formula; theory; remark; Ru-F distance in the transition state (breaking bond) [Å]; F-Al distance in the transition state (forming bond) [Å]; magnitude of the transition state's imaginary frequency (rigid slab) [cm-1]; net Bader charge on the adsorbate in the transition state [e]; zero-point correction to the forward barrier [eV]
reaction RuF5* + Al* → RuF4* + AlF* on the Ru(0001) surface; rev-vdW-DF2; further bonds break past the saddle; 2.00; 3.26; 47; -0.50; -0.01